Simulation summary

When AgO (P42/mmc) (+1.5% biaxial strain in the (001) plane, other dimensions held) is calculated with LDA, the lowest Γ-point phonon frequency excluding acoustic modes (imaginary reported as negative) is 122.9 cm^-1.

We ran MACE-MPA-0 (machine-learned potential) on tetragonal HfZrGe2O8 (I-4) (-4.5% strain applied along the [001] axis) and found that its volume per atom is 10.5 A^3/atom.

When tetragonal PbTiO2Te (P4/mmm) is calculated with SevenNet-l3i5 (machine-learned potential), the lowest Γ-point phonon frequency excluding acoustic modes (imaginary reported as negative) is -516.0 cm^-1.

We ran HSE06@PBE on CaSeO4 (I41/a) and found that its theoretical energy band gap is 5.24 eV.

When InOF (Fddd) (+4.5% shear strain between [100] and [010]) is calculated with PBEsol, the mean nearest-neighbour (NN) spacing is 2.139 angstrom, the minimum distance from F to its nearest neighbors is 2.126 angstrom and the first-shell F bond distance (max.) is 2.150 angstrom.

When monoclinic SnGe4Si7 (Cm) is calculated with PET-MAD-S 1.6 (machine-learned potential), the elastic Debye temperature θD is 406.0 K.

We ran PBEsol on trigonal InAl2As3 (P3m1) and found that its shear modulus (VRH average) is 34.38 GPa, its Hill-averaged Young's modulus is 87.98 GPa, its elastic tensor component C11 is 118.6 GPa, its elastic tensor component C12 is 43.43 GPa and its elastic tensor component C13 is 36.54 GPa.

We ran r²SCAN on rhombohedral TaZrSi2 (R-3m) (+2% (0001) biaxial strain) and found that its N(EF) is 0.539 states/eV per atom, its elastic strain energy is 6.856 meV atom⁻¹ and its average of the two in-plane principal stresses (tension taken as positive) is 2.900 GPa.

When Mg2Zn3CdO6 (Cm) (+1.5% uniaxial strain along [010]) is calculated with vdW-DF-cx, the theoretical min. direct gap is 1.315 eV.

When a nanosheet of C (biaxial in-plane strain ε = -0.5%) is calculated with PBEsol, the elastic strain energy is 2.495 meV atom⁻¹ and the mean in-plane stress (σxx + σyy)/2 (negative in compression) is -2.187 N/m.

When tetragonal ordered W0.5Mo0.5O3 (P4cc) (-1.6% (001) biaxial strain) is calculated with HSE06@PBE, the theoretical energy band gap is 2.59 eV.

When rhombohedral CdGeO3 (R-3c) is calculated with r²SCAN, the theoretical min. direct gap is 1.736 eV.